cesium rubidium mercury fluoride CsRbHgF6 [No. 156], neutral F self-interstitial (F_i), 27-atom host supercell, chemical potentials taken from the elemental phases / PET-MAD-S 1.6 (machine-learned potential) (remark: doubtful: the cells may differ in a second way, such as a distortion that only some of them made, so their differences needn't come from the stated change) / defect formation energy 0.32 eV
titanium zinc antimonide Ti2ZnSb3 [No. 115], Au-on-Zn substitution (Au_Zn), on 1 of 4 sublattice sites / DFT-HSE06 / density of states within about 0.4 eV of the Fermi level 0.481 states/eV per atom
TaNb11 [Immm], (001) surface, 14.8 Å film / vdW-DF2 / density of states within about 0.2 eV of the Fermi level 1.195 states/eV per atom
La2ZnIn [P4/mmm] / DFT-r2SCAN / energy of formation -0.49 eV per atom
CrRh2Co intermetallic [No. 139], (100) facet, d_slab = 7.4 Å / PBEsol+DMFT / largest lasting moment of a d shell in the paramagnet 4.110 μB / largest instantaneous moment of a d shell 4.243 μB
Rh2Al5 intermetallic [No. 194], Zn-on-Rh substitution (Zn_Rh) (12-fold site), on 1 of 8 sublattice sites / DFT (LDA) / density of states within about 0.4 eV of the Fermi level 0.263 states/eV per atom
MgCu2 intermetallic [No. 194], (10-10) facet, d_slab = 8.5 Å / DFT-HSE06 / density of states within about 0.2 eV of the Fermi level 0.302 states/eV per atom
Y2IrNi intermetallic [No. 11], (100) facet, d_slab = 15.6 Å / optPBE-vdW / density of states within about 0.2 eV of the Fermi level 0.608 states/eV per atom
vesignieite (BaH2Cu3V2O10) [No. 12], P-on-O substitution (P_O) (site 1 of 4), on 1 of 20 sublattice sites / optB88-vdW (remark: not the ground state; doubtful: the moment doesn't fit the electron count, so bands are partly filled on this k-mesh) / net spin moment of the cell 1.331 μB / largest spin moment on one atom 0.479 μB
PtPdNi3 intermetallic [No. 12], neutral antisite Pt on the Ni sublattice (Pt_Ni) (next to 5 Ni, 5 Pd and 1 Pt), 30-atom host supercell, chemical potentials taken from the elemental phases / DFT-r2SCAN / defect formation energy -0.22 eV
Fe11Co5 [P4/mmm] / DFT-r2SCAN / lattice constant a 5.685 Å / lattice constant c 5.662 Å
YZn4Ga2 [Cmmm], (110) surface, 11.6 Å film / DFT (LDA) (remark: doubtful: it includes the strain energy of another functional's geometry) / surface energy 1.63 J/m²
Y3RhZn2 intermetallic [No. 123], Pt-on-Rh substitution (Pt_Rh), on 1 of 4 sublattice sites / DFT-PBEsol / density of states within about 0.4 eV of the Fermi level 0.694 states/eV per atom
sodium iron bromide Na2FeBr4 [No. 65] / DFT-PBEsol / energy of formation -1.15 eV per atom
Ti4GaAlN2 [P-6m2], (11-20) surface, 7.4 Å film / r²SCAN+D3(BJ)-ATM+SOC / work function 3.28 eV
magnesium mercury telluride MgHg2Te3 [No. 44], (010) facet, d_slab = 20.6 Å / DFT-r2SCAN / calculated band gap 0.97 eV
Ti4SnN2O [P-6m2], (11-20) surface, 4.6 Å film / SevenNet-l3i5 (machine-learned potential) / surface energy 1.48 J/m²
FePd8Ni2 intermetallic [No. 12] / PET-OMat-S (machine-learned potential) / energy of formation -0.04 eV per atom
V7Ni intermetallic [No. 139], Cu-on-Ni substitution (Cu_Ni), on 1 of 4 sublattice sites / DFT-PBEsol / substitution energy 0.88 eV
Pd3Au2Al intermetallic [No. 65], Zn-on-Pd substitution (Zn_Pd) (13-fold site), 5.56% Zn doping / DFT-r2SCAN / density of states within about 0.4 eV of the Fermi level 0.282 states/eV per atom
Ta5Pd [P4/mmm], (110) surface, 4.6 Å film / HISS / work function 4.77 eV
InGa3P3Sb(11-20) surface [No. 156], d_slab = 6.0 Å / HISS+SOC / electron affinity 4.30 eV
ordered Ga0.4Al0.6Sb(100) surface [No. 119], d_slab = 6.5 Å / DFT (LDA) (remark: doubtful: it includes the strain energy of another functional's geometry) / surface energy 0.72 J/m²
CaC2-type yttrium dicarbide(001) surface, d_slab = 15.4 Å / r²SCAN+rVV10 / density of states within about 0.2 eV of the Fermi level 0.302 states/eV per atom